DFT results

Task: estimate the r²SCAN result for Be3SiB2 in R-3m.
Answer: magnetization M 0.00 Bohr magnetons per atom

Q: What does r²SCAN+rVV10 give for tetragonal NbCo₂CdP₃ in P4/nmm (remark: the magnetic order is undecided)?
A: The magnetization M is 0.11 Bohr magnetons per atom.

Q: What does r²SCAN+U give for cubic NaCu₃Zn₂Ru₂O₁₂ in Pn3̄?
A: The magnetization M is 0.00 Bohr magnetons per atom.

Q: What does r²SCAN give for orthorhombic VWSi₂ in Pmn2₁?
A: The magnetization M is 0.00 Bohr magnetons per atom.

Task: estimate the r²SCAN result for trigonal LaZrO₂ in P3.
Answer: magnetization M 0.00 Bohr magnetons per atom

Q: What does r²SCAN give for cubic Mo₁₂Mn₁₂C₅ in F4̄3m?
A: The magnetization M is 0.45 Bohr magnetons per atom.

Q: What does r²SCAN give for Ti12Cr12C5 in F-43m?
A: The magnetization M is 0.46 Bohr magnetons per atom.

Task: estimate the r²SCAN+rVV10 result for GeBN2Cl in Cmcm.
Answer: magnetization M 0.00 Bohr magnetons per atom